When Sc4AsPSb2 in P4/mmm is calculated with mBEEF (remark: doubtful: it includes the strain energy of another functional's geometry), the energy of mixing ΔE_mix (reference states: Sc2AsSb and Sc2PSb, both in space group P4/mmm) is 2.263 meV atom⁻¹.